Computed values

rhombohedral Cs<sub>2</sub>LiScCl<sub>6</sub> (R-3m), Li<sub>Sc</sub>, 3a (0, 0, 0), allowed μ<sub>i</sub> giving the lowest defect ΔH<sub>f</sub> / r2SCAN+rVV10 with HSE06 band edges (remark: further charges may be stable) / defect formation energy E^f for a mid-gap Fermi level 0.60 eV
beta-AgVO3 (Cm), Sr on Ag's site, site 2a at 0.3 0 0.91, in equilibrium with the phases into which the crystal would decompose / r2SCAN with HSE06 band edges (remark: further charges may be stable) / formation energy in the +1 charge state with the Fermi level at the valence band maximum -0.63 eV / formation energy in the 0 charge state with the Fermi level at the valence band maximum 1.82 eV
monoclinic YOF (P2<sub>1</sub>/c), Zr<sub>Y</sub> / r2SCAN with HSE06 band edges / number of unpaired electrons in the +1 charge state 0.00 / number of unpaired electrons in the 0 charge state 1 / number of unpaired electrons in the -1 charge state 0.00 / number of unpaired electrons in the -2 charge state 1 / number of unpaired electrons in the -3 charge state 0.00
Sc4C3 (I-43d), interstitial C / r2SCAN with HSE06 band edges (remark: further charges may be stable) / zero-phonon line for electron capture in charge state -1 0.86 eV / Franck–Condon shift for electron capture at charge -1 0.20 eV / average phonon energy ⟨ħω⟩ for electron trapping at a defect of charge -1 66 meV / lower bound on the HR factor for electron capture at charge -1 3.0 / classical electron capture barrier for charge state -1 0.55 eV / luminescence peak if a centre of charge -1 captures an electron radiatively 0.66 eV